formula; space group; method; result
Li2CuAsS4; I-42m; HSE06; "calculated lowest direct bandgap 2.284 eV; harmonic mean of the directional hole effective masses 1.167 m₀"
Pb2CdSeTe2; I4/mmm, tetragonal; LAK; calculated lowest direct bandgap 1.300 eV